Calculations on the monoclinic SrBi2O4(100)/rhombohedral B6P(10-11) heterojunction with r2SCAN+rVV10 with HSE06 band edges yield a valence offset (film less substrate) of -1.17 eV and a conduction offset (film less substrate) of -0.84 eV.

Calculations on a monoclinic Sr2Ru3O10(100)/cubic LaCd(110) stack with r2SCAN+rVV10 yield a work of separation of 3.71 J/m², a shortest distance across of 2.10 Å and a contact potential of 0.84 eV.

Calculations on P63/mmc MoSe2(0001) on I-42m Ag2ZnSnS4(001) with r2SCAN+rVV10 with HSE06 band edges yield a valence offset (film less substrate) of -0.10 eV and a conduction offset (film less substrate) of -0.02 eV.

Calculations on a cubic LaNi2(111)/hexagonal BN(0001) stack with r2SCAN+rVV10 yield a shortest distance across of 2.07 Å and an interface dipole of 0.84 eV.